DFT results

Within RPBE//rev-vdW-DF2, CHCHCHCHCHCH_ads on molybdenum (110) (remark: the same calculation in rev-vdW-DF2 missed its lab check) is found to have an E_form using CH4 gas and H2 gas as references of 5.98 eV.
N_O in amorphous In-Ga-Zn-O (In:Ga:Zn = 1:1:4) (EF = EC, μ = ½E(N2) and ½E(O2), site with original d(O–Ga) = 1.83 Å, d(O–Zn) = 1.98 Å, d(O–In) = 2.05 Å) was studied in DFT-HSE06 (remark: a learned potential made the glass; not checked against measurements, and a related check on crystals missed; a single hole may be bound too weakly; one site in one model), where its formation energy in charge state 0 equals 4.78 eV.
WH_ads on tungsten (110) was studied in optB88-vdW//rev-vdW-DF2 (remark: the same calculation in rev-vdW-DF2 missed its lab check), where its reaction energy for formation from W(s) and H2(g) equals 0.77 eV.
CHCHCHCHCHCHCHC adsorbed on Al-terminated θ-CuAl2(001) was studied in optB88-vdW//rev-vdW-DF2 (remark: the same calculation in rev-vdW-DF2 missed its lab check), where its E_form using CH4 gas and H2 gas as references equals 8.16 eV.
Within DD-PBE0, F_O in amorphous In-Ga-Zn-O (In:Ga:Zn = 5:1:6) (at an O site with original In–O bond lengths of 2.14, 2.20 and 2.21 Å, EF at the CBM, referenced to ½F2 and ½O2) (remark: a learned potential made the glass; not checked against measurements; one site in one model) is found to have a formation energy in charge state +1 of -1.38 eV.
Within RPBE//rev-vdW-DF2, atomic N coadsorbed with 11.8 preadsorbed O atoms per nm² on Ru(0001) (in-plane cell area 1.02 nm²) (remark: the same calculation in rev-vdW-DF2 missed its lab check on clean surfaces) is found to have an E_form using NH3 gas and H2 gas as references of 1.33 eV and a coverage-induced change in adsorption energy from the clean surface (positive if weaker) of 1.28 eV.
an O vacancy near the interface of SiO2 on the polar faces of GaN (2.7 Å into the amorphous SiO2 from interface 2, the N face, (000-1), of GaN against SiO2, at a site bonded to 2 Si, Fermi level at the VBM of GaN, against O2 molecules) was studied in DFT-r2SCAN (remark: one site in one model; not converged with the cell's size; not checked against measurements), where its defect formation energy in charge state +2 equals 0.58 eV.
ScCp adsorbed on Al/Sc-terminated Al3Sc(111) was studied in optB88-vdW//rev-vdW-DF2 (remark: the same calculation in rev-vdW-DF2 missed its lab check), where its E_form (ref. Sc(s), CH4(g), H2(g)) equals 3.52 eV.
nitrogen incorporated in place of oxygen in an amorphous In-Zn-O network (In-to-Zn ratio of 1 to 3) (O site originally coordinated by three Zn (1.96, 1.96, 1.99 Å) and one In (2.18 Å), EF at the CBM, referenced to ½N2 and ½O2) was studied in DD-PBE0 (remark: a learned potential made the glass; not checked against measurements, and a related check on crystals missed; a single hole may be bound too weakly; one site in one model; may include the glass's own relaxation), where its formation energy in charge state 0 equals 4.84 eV.
CH3C(N)NC(CH2)CHO_ads on copper (111) was studied in optB88-vdW//rev-vdW-DF2 (remark: the same calculation in rev-vdW-DF2 missed its lab check), where its E_f (vs. CH4(g), H2O(g), NH3(g), H2(g)) equals 7.33 eV.
the SiH2Cl–TiSi2(131) adsorption system (Strukturbericht C54 substrate, Si/Ti termination, Miller indices in the a < b < c setting) was studied in r²SCAN+rVV10//rev-vdW-DF2 (remark: the same calculation in rev-vdW-DF2 missed its lab check), where its formation energy referenced to gas-phase SiH4, HCl and H2 equals -2.53 eV.
Ir(CH3C(O)CHC(CH2)O)(CO)2 on Al/Ir-terminated IrAl(110) was studied in RPBE//rev-vdW-DF2 (remark: the same calculation in rev-vdW-DF2 missed its lab check), where its formation energy referenced to solid Ir and gas-phase CH4, H2O and H2 equals 10.10 eV.
Within rev-vdW-DF2, CNH2 adsorbed on the N/Ti termination of TiN(100) (remark: this method missed its lab check) is found to have a formation energy referenced to gas-phase CH4, NH3 and H2 of 2.74 eV.
AlH(Me-amd) adsorbed on Ni(111) (Me-amd: N,N'-dimethylacetamidinate) was studied in rev-vdW-DF2 (remark: this method missed its lab check; some starts fell apart, so it may be short-lived), where its formation energy referenced to solid Al and gas-phase CH4, NH3 and H2 equals 1.85 eV.
the interstitial N2 molecule in InGaZnO4 (amorphous, low density, 5.53 g/cm³) (at a void-edge site hosting molecular N2 at q = 0, neither N coordinated to a metal, EF = EC, N2 gas reference) was studied in DFT-HSE06 (remark: a learned potential made the glass; not checked against measurements; without dispersion; one site in one model), where its formation energy in charge state 0 equals 0.63 eV.
Within DFT-r2SCAN, a peroxide defect formed by hole self-trapping (charge state +2) in amorphous In-Ga-Zn-O (In:Ga:Zn = 3:2:1) (localized within a few Å of an O site at the valence band maximum, originally coordinated by two Zn (1.89, 1.95 Å) and one In (2.00 Å), Fermi level at the CBM, referenced to the pristine film) (remark: a learned potential made the glass; not checked against measurements, and a related check on crystals missed; one site in one model; the holes would rather be in the valence band) is found to have a formation energy in charge state +2 of 2.93 eV.